Simulation summary

r2SCAN+rVV10 run on amorphous SiO2 of ordinary density, built by bond switching, one NH3 molecule (remark: not checked against measurements; the glass is a bond-switching model; in some cells a lower path may be missing) finished: median of E_TS − E_gas for permeation over 5 cells (TS: highest point of the easiest path through the glass, gas: free-gas reference state) = 0.36 eV, gas permeation activation barrier with zero-point vibrational energy (free gas to the highest point on the easiest path through the amorphous matrix, median for 5 cells) = 0.50 eV, median diffusion barrier over 5 cells (highest point on the lowest-barrier path through the glass, relative to the lowest-energy site) = 1.09 eV, median ZPE-corrected diffusion barrier over 5 cells, from the most stable site to the highest point of the easiest path through the amorphous network = 1.10 eV